Rh2NiAl(110) surface in Fm-3m, no. 225, 6.2 Å thick layer by HSE06 => mean density of states in a window of roughly ±0.2 eV centred on E_F 0.298 states/eV per atom, DOS spin polarization near E_F -19.87 %, maximum local spin moment 1.367 Bohr magnetons
BaRh2In(10-10) surface in R-3m, no. 166, 5.3 Å thick layer by HSE06 => mean density of states in a window of roughly ±0.2 eV centred on E_F 0.497 states/eV per atom
La3Bi2Se in P-3m1, no. 164 by r2SCAN => mean density of states in a window of roughly ±0.2 eV centred on E_F 0.374 states/eV per atom, shear modulus (VRH average) 32.14 GPa, polycrystalline Young's modulus (Hill) 81.06 GPa, C11 97.04 GPa, C12 30.41 GPa, C13 42.90 GPa
BaSnBi2, (001) film, about 9 Å thick (on the ordered crystal's own axes) by r2SCAN => mean density of states in a window of roughly ±0.2 eV centred on E_F 0.254 states/eV per atom
tetragonal Heusler MnRh2Sb(100) surface, 8.2 Å thick layer by r2SCAN => mean density of states in a window of roughly ±0.2 eV centred on E_F 0.493 states/eV per atom, DOS spin polarization near E_F 19.82 %, maximum local spin moment 4.452 Bohr magnetons
YB(100) surface in Cmcm, no. 63, 3.5 Å thick layer by HISS (remark: doubtful) => mean density of states in a window of roughly ±0.2 eV centred on E_F 0.326 states/eV per atom
Co2PtPd(110) surface in P4/mmm, no. 123, 7.5 Å thick layer by PBEsol => mean density of states in a window of roughly ±0.2 eV centred on E_F 1.463 states/eV per atom, DOS spin polarization near E_F -71.18 %, maximum local spin moment 2.093 Bohr magnetons
HfTi2O in Cmmm, (100) surface, 4.6 Å film by SCAN+rVV10 => mean density of states in a window of roughly ±0.2 eV centred on E_F 0.950 states/eV per atom
cubic Mn2FeGa(110) surface, 8.0 Å thick layer by rev-vdW-DF2 (remark: doubtful) => mean density of states in a window of roughly ±0.2 eV centred on E_F 1.200 states/eV per atom, DOS spin polarization near E_F 16.23 %, maximum local spin moment 2.773 Bohr magnetons
Zn2Cr3O8 in C2/m, (100) surface, 14.2 Å film by r2SCAN => mean density of states in a window of roughly ±0.2 eV centred on E_F 0.155 states/eV per atom, DOS spin polarization near E_F 100 %, maximum local spin moment 1.971 Bohr magnetons
MgCu2Zn4 in R-3m, (0001) surface, 18.5 Å film by r2SCAN => mean density of states in a window of roughly ±0.2 eV centred on E_F 0.262 states/eV per atom
WC-type RuB(11-20) surface, 5.7 Å thick layer by r2SCAN+SOC => mean density of states in a window of roughly ±0.2 eV centred on E_F 0.535 states/eV per atom
ThZn4(100) surface in I4/mmm, no. 139, 8.4 Å thick layer by optPBE-vdW => mean density of states in a window of roughly ±0.2 eV centred on E_F 0.815 states/eV per atom
Y3RhNi(010) surface in P21/m, no. 11, 11.8 Å thick layer by r2SCAN => mean density of states in a window of roughly ±0.2 eV centred on E_F 0.725 states/eV per atom
La3NiSn in P63/mmc, no. 194 by r2SCAN+rVV10 => mean density of states in a window of roughly ±0.2 eV centred on E_F 1.001 states/eV per atom
Rh8Sn in I4/mmm, no. 139 by HSE06 => mean density of states in a window of roughly ±0.2 eV centred on E_F 1.060 states/eV per atom
LaIrSb in P-62m by r2SCAN => mean density of states in a window of roughly ±0.2 eV centred on E_F 0.567 states/eV per atom, shear modulus (VRH average) 32.81 GPa, polycrystalline Young's modulus (Hill) 89.57 GPa, C11 143.1 GPa, C12 98.56 GPa, C13 88.67 GPa
Ba3Au(11-20) surface in R-3m, no. 166, 11.5 Å thick layer by LDA => mean density of states in a window of roughly ±0.2 eV centred on E_F 0.845 states/eV per atom
La3SnSb2 in Immm, no. 71 by AM05 => mean density of states in a window of roughly ±0.2 eV centred on E_F 0.523 states/eV per atom
Mg2CuAl(110) surface in P4mm, no. 99, 4.2 Å thick layer by HSE06 => mean density of states in a window of roughly ±0.2 eV centred on E_F 0.216 states/eV per atom
YHfSb, thin film exposing the (100) face, about 8 Å thick, orientation given in the ordered crystal's axes, with lutetium in place of the outermost yttrium by HSE06 => mean density of states in a window of roughly ±0.2 eV centred on E_F 0.744 states/eV per atom
PtTe2 in P63mc, no. 186, atomically thin sheet, 4 monolayers by LDA (VWN) => mean density of states in a window of roughly ±0.2 eV centred on E_F 0.330 states/eV per atom
RhPt8Al2(001) surface in C2/m, no. 12, 11.8 Å thick layer by HSEsol => mean density of states in a window of roughly ±0.2 eV centred on E_F 0.534 states/eV per atom
LaPdIn in P-62m, no. 189 by HSE06 => mean density of states in a window of roughly ±0.2 eV centred on E_F 0.673 states/eV per atom
Ta5Rh4Pt(110) surface in P4/mmm, no. 123, 4.0 Å thick layer by HSE06 => mean density of states in a window of roughly ±0.2 eV centred on E_F 0.683 states/eV per atom
InSn2, thin film exposing the (001) face, thickness ≈ 7 Å, Pb substituted for the outermost Sn by HSE06 (remark: doubtful) => mean density of states in a window of roughly ±0.2 eV centred on E_F 0.573 states/eV per atom
Ag6Al(101) surface in I4/mmm, no. 139, 8.7 Å thick layer by PBEsol (remark: doubtful) => mean density of states in a window of roughly ±0.2 eV centred on E_F 0.311 states/eV per atom
V4Rh4Co(001) surface in I4/mmm, no. 139, 3.6 Å thick layer by HISS => mean density of states in a window of roughly ±0.2 eV centred on E_F 0.434 states/eV per atom
Hf2CSb(11-20) surface in R-3m, no. 166, 8.5 Å thick layer by r2SCAN => mean density of states in a window of roughly ±0.2 eV centred on E_F 0.428 states/eV per atom
Pd2Au6Al, (100) film, about 14 Å thick (on the ordered crystal's own axes) by r2SCAN => mean density of states in a window of roughly ±0.2 eV centred on E_F 0.316 states/eV per atom
MnFe5Ni6(100) surface in C2/m, no. 12, 12.2 Å thick layer by PBEsol => mean density of states in a window of roughly ±0.2 eV centred on E_F 1.011 states/eV per atom, DOS spin polarization near E_F -26.82 %, maximum local spin moment 2.834 Bohr magnetons
CsCuF3(100) surface in P4/mbm, no. 127, 12.9 Å thick layer by LDA => mean density of states in a window of roughly ±0.2 eV centred on E_F 0.234 states/eV per atom, maximum local spin moment 0.016 Bohr magnetons